Mg2PtAuSnSb [R3m], wavelength: 633, thickness: 10 | PBEsol, for the best-conducting or the mean polarisation (remark: above a zero of ε1 at 1.97 eV that is too damped to count) | lowest plasmon excitation energy (polarization-averaged or polarized along the best-conducting direction) 13.66 eV
ZnSb$_2$ [P4$_1$2$_1$2], temperature: 300 | DFT (r2SCAN) | r2SCAN BTE lattice thermal conductivity along c at room temperature 5.20 W/(m K)